crystal	symmetry	method	refractive index at 589 nm (at 31° from a)	refractive index at 589 nm (along b)	refractive index at 589 nm (at 17° from c)
CuZrF6·4H2O	P2_1/c	r²SCAN+rVV10 shifted to the HSE06 gap	1.43	1.46	1.47